When a neutral Te-on-Ga antisite in AgGaTe2 [R3m] (28-atom cell, from the pure elements) is calculated with optB88-vdW (remark: doubtful: it includes the strain energy of another functional's geometry), the energy of formation is 1.16 eV. We ran MGGAC on Sn substituting for Ga (next to 6 Cr, 4 Ga and 4 Mn) in Cr3MnGa2 [P4mm] (1 in 8) and found that its electronic DOS in a window of about ±0.4 eV centered on the Fermi energy is 0.733 states/eV per atom.